Computed values

We ran RPBE on r²SCAN+rVV10 geometries on polar o-Hf0.5Zr0.5O2(001) (space group Pca2_1) between NbN(001) electrodes in short circuit (8 cation planes thick, ordered alloy, rock-salt NbN strained to fit the film, abrupt single-domain model, polarization counted from cubic fluorite) (remark: not checked against measurements; the electrode is strained by up to 6.6%; the film became distorted at an interface) and found that its normal component of the electric field within the film (negative if directed against the polarisation) is -4.0 MV/cm. We ran PBEsol on r²SCAN+rVV10 geometries on a shorted capacitor of tetragonal (P4mm) PbTiO3 (001) between Pt(001) electrodes (17 cation planes thick, ending in TiO2, fcc Pt strained to fit the film, abrupt single-domain model, with Sn in place of all the outermost cations at its top interface, polarized toward the top interface) (remark: not checked against measurements; carriers spilled into the film in r2SCAN+rVV10, so barriers and fields reflect a pinned band edge, not the interface) and found that its normal component of the electric field within the film (negative if directed against the polarisation) is 3.3 MV/cm. We ran PBEsol on r²SCAN+rVV10 geometries on a shorted SrIrO3(001)/KNbO3(001)/SrIrO3(001) MFM stack (tetragonal P4mm ferroelectric, SrO electrode termination) (17 cation planes thick, ending in NbO2, cubic perovskite SrIrO3 strained to fit the film, abrupt single-domain model) (remark: not checked against measurements; sensitive to the k-mesh; carriers spilled into the film in r2SCAN+rVV10, so barriers and fields reflect a pinned band edge, not the interface) and found that its normal component of the electric field within the film (negative if directed against the polarisation) is -1.4 MV/cm. We ran LDA on r²SCAN+rVV10 geometries on a shorted capacitor of polar (Pca21) ZrO2 (111) between V-ended VN(111) electrodes (6 cation planes thick, rock-salt VN strained to fit the film, abrupt single-domain model, polarization counted from cubic fluorite) (remark: not checked against measurements; the electrode is strained by up to 6.5%; an electrode reconstructed; the film became distorted at an interface) and found that its normal component of the electric field within the film (negative if directed against the polarisation) is 1.7 MV/cm. When a shorted capacitor of polar (Pca21) Hf0.5Zr0.5O2 (001) between Mo(110) electrodes (8 cation planes thick, ordered alloy, bcc Mo strained to fit the film, abrupt single-domain model, polarization counted from cubic fluorite, with 1/2 O added for each outermost cation at its top interface, polarized toward the top interface) is calculated with PBEsol on r²SCAN+rVV10 geometries (remark: not checked against measurements), the normal component of the electric field within the film (negative if directed against the polarisation) is -0.4 MV/cm. We ran PBEsol on r²SCAN+rVV10 geometries on a shorted capacitor of wurtzite Al0.67Sc0.33N (0001) between Pt(111) electrodes (8 cation planes thick, ordered alloy with zigzag chains of the rarer cation, at +1% biaxial strain, fcc Pt strained to fit the film, abrupt single-domain model) (remark: not checked against measurements) and found that its normal component of the electric field within the film (negative if directed against the polarisation) is 1.1 MV/cm. We ran LDA on r²SCAN+rVV10 geometries on a shorted capacitor of polar (Pca21) Hf0.5Zr0.5O2 (001) between Ti-ended TiN(111) electrodes (8 cation planes thick, ordered alloy, rock-salt TiN strained to fit the film, abrupt single-domain model, polarization counted from cubic fluorite, with 1/2 O added for each outermost cation at its top interface, polarized away from the top interface) (remark: not checked against measurements; the film became distorted at an interface) and found that its normal component of the electric field within the film (negative if directed against the polarisation) is -0.7 MV/cm. When a shorted Hf0.5Zr0.5O2-based FeCAP (Pca21 phase, (001) orientation) with Cu(001) electrodes (8 cation planes thick, ordered alloy, fcc Cu strained to fit the film, abrupt single-domain model, polarization counted from cubic fluorite) is calculated with PBEsol on r²SCAN+rVV10 geometries (remark: not checked against measurements), the normal component of the electric field within the film (negative if directed against the polarisation) is 0.3 MV/cm. When a shorted metal-ferroelectric-metal structure of Pca2_1 ZrO2(001) with W-terminated WN(0001) as top and bottom electrodes (8 cation planes thick, NiAs-type WN strained to fit the film, abrupt single-domain model, polarization counted from cubic fluorite) is calculated with PBEsol in Quantum ESPRESSO on r²SCAN+rVV10 geometries (remark: not checked against measurements; the electrode is strained by up to 6.8%), the normal component of the electric field within the film (negative if directed against the polarisation) is -0.1 MV/cm. When a ferroelectric o-phase (Pca21) ZrO2 (001) layer between two grounded Cu (111) contacts (8 cation planes thick, fcc Cu strained to fit the film, abrupt single-domain model, polarization counted from cubic fluorite) is calculated with r²SCAN+rVV10 (remark: not checked against measurements), the normal component of the electric field within the film (negative if directed against the polarisation) is 1.9 MV/cm. When a short-circuited TiN(001)/wurtzite Al0.67Sc0.33N(0001)/TiN(001) capacitor (8 cation planes thick, ordered alloy with zigzag chains of the rarer cation, rock-salt TiN strained to fit the film, abrupt single-domain model) is calculated with RPBE on r²SCAN+rVV10 geometries (remark: not checked against measurements; the electrode is strained by up to 5.6%; a band edge is near the Fermi level in r2SCAN+rVV10, so carriers may spill into the film), the normal component of the electric field within the film (negative if directed against the polarisation) is -5.6 MV/cm. We ran r²SCAN+rVV10 on a short-circuited Al(001)/PbZr0.5Ti0.5O3(001)/Al(001) capacitor with a tetragonal P4mm film (17 cation planes thick, ending in PbO, ordered alloy, fcc Al strained to fit the film, abrupt single-domain model) (remark: not checked against measurements; an electrode reconstructed) and found that its normal component of the electric field within the film (negative if directed against the polarisation) is -2.1 MV/cm. We ran PBEsol on r²SCAN+rVV10 geometries on a shorted SrRuO3(001)/PbTiO3(001)/SrRuO3(001) MFM stack (tetragonal P4mm ferroelectric, SrO electrode termination) (17 cation planes thick, ending in TiO2, cubic perovskite SrRuO3 strained to fit the film, abrupt single-domain model, with Al in place of all the outermost cations at its top interface, polarized toward the top interface, reached by spontaneous reversal from the opposite polarity) (remark: not checked against measurements; sensitive to spin; carriers spilled into the film in r2SCAN+rVV10, so barriers and fields reflect a pinned band edge, not the interface) and found that its normal component of the electric field within the film (negative if directed against the polarisation) is -2.8 MV/cm. We ran RPBE on r²SCAN+rVV10 geometries on a shorted capacitor of polar (Pca21) HfO2 (001) between Rh(111) electrodes (8 cation planes thick, fcc Rh strained to fit the film, abrupt single-domain model, polarization counted from cubic fluorite) (remark: not checked against measurements; the electrode is strained by up to 5.8%) and found that its normal component of the electric field within the film (negative if directed against the polarisation) is 2.2 MV/cm. We ran TASK on r²SCAN+rVV10 geometries on a ferroelectric o-phase (Pca21) Hf0.5Zr0.5O2 (001) layer between two grounded W (110) contacts (6 cation planes thick, ordered alloy, bcc W strained to fit the film, abrupt single-domain model, polarization counted from cubic fluorite) (remark: not checked against measurements; the film is so thin that its interfaces distort its middle) and found that its normal component of the electric field within the film (negative if directed against the polarisation) is 2.3 MV/cm. We ran r²SCAN+rVV10 on a shorted SrRuO3(001)/BaTiO3(001)/SrRuO3(001) MFM stack (tetragonal P4mm ferroelectric, RuO2 electrode termination) (17 cation planes thick, ending in BaO, cubic perovskite SrRuO3 strained to fit the film, abrupt single-domain model, with Sr in place of all the outermost cations at its top interface, polarized away from the top interface) (remark: not checked against measurements; sensitive to spin) and found that its normal component of the electric field within the film (negative if directed against the polarisation) is -2.4 MV/cm.